DFT results

With LDA, we obtain for AgLa2 (P4/mmm, No. 123) an electronic DOS in a window of about ±0.2 eV centered on the Fermi energy of 1.386 states/eV per atom.
Calculations on NbPt (P4/mmm, No. 123) with MS2 yield an electronic DOS in a window of about ±0.2 eV centered on the Fermi energy of 0.555 states/eV per atom and a mean carrier speed at the Fermi energy of 6.406 10⁵ m/s.
Calculations on Sc2TeS (P6_3/mmc, No. 194) with r2SCAN yield an electronic DOS in a window of about ±0.2 eV centered on the Fermi energy of 0.347 states/eV per atom.
With PBEsol, we obtain for Zr2CoSi2 (C2/m, No. 12) (+0.8% uniaxial strain along [010]) an electronic DOS in a window of about ±0.2 eV centered on the Fermi energy of 0.702 states/eV per atom, a strain energy of 0.519 meV atom⁻¹ and a uniaxial stress (+ tensile, − compressive) of 1.475 GPa.
With HSE06+D3(BJ), we obtain for 2H-NbS2 (P63/mmc) (+2.4% biaxial strain in the (0001) plane) an electronic DOS in a window of about ±0.2 eV centered on the Fermi energy of 0.792 states/eV per atom, a strain energy of 17.20 meV atom⁻¹ and an average in-plane stress (tensile positive) of 5.962 GPa.
Calculations on BaRuAs2 (R-3m) with optB88-vdW yield an electronic DOS in a window of about ±0.2 eV centered on the Fermi energy of 0.600 states/eV per atom.
With PBEsol, we obtain for Cu2Al (Fm-3m) an electronic DOS in a window of about ±0.2 eV centered on the Fermi energy of 0.387 states/eV per atom, a mean carrier speed at the Fermi energy of 11.10 10⁵ m/s, a ħω_p (directional average) of 9.429 eV and a directionally averaged resistivity–mean free path product of 6.367 10⁻¹⁶ Ω m².
Calculations on Z-phase TaCrN (-0.5% biaxial strain in the (100) plane) with HSE06 yield an electronic DOS in a window of about ±0.2 eV centered on the Fermi energy of 0.269 states/eV per atom, a strain energy of 1.068 meV atom⁻¹ and an average in-plane stress (tensile positive) of -3.221 GPa.